Computed values

When PtPdF6 (R-3, no. 148) is calculated with r²SCAN, the mean net atomic charge of Pd from Bader analysis is 1.40 e, the mean net atomic charge of Pt from Bader analysis is 2.04 e and the mean net atomic charge of F from Bader analysis is -0.57 e.
When AlSr3Sb3 (Pnma, no. 62) is calculated with r2SCAN+rVV10 shifted to the HSE06 gap, the n_∞ is 3.11, the electronic contribution to the dielectric constant is 9.70, the index of refraction n for 589 nm light is 3.99, the long-wavelength Δn is 0.130, the refractive-index anisotropy at 589 nm is 0.449 and the direct optical absorption onset E_onset at 1 μm⁻¹ is 1.13 eV.